DFT results

Task: estimate the HSE06 result for SnPbGe₂CSi₃ [Pm] (remark: doubtful: the cell and its end members may not have kept one structure).
Answer: ΔH_mix relative to SnPbGe₃Si₃ (Pm) and SnPbC₃Si₃ (Pm) 104.1 meV/atom